## gas-phase silylation reaction NbBr5 + SiH4 → Nb(SiH3)Br4 + HBr
ωB97X-D3(BJ) results
Nb-Si bond length in the first product (bond formed by the reaction): 2.60 Å
Mayer bond index for the Nb-Si bond formed in the first product: 0.94
Hirshfeld partial charge on the Nb atom of the first product: 0.53 e
length of the newly formed H–Br bond in the second product: 1.42 Å
Mayer bond order (MBO) of the newly formed H–Br bond in the second product: 0.99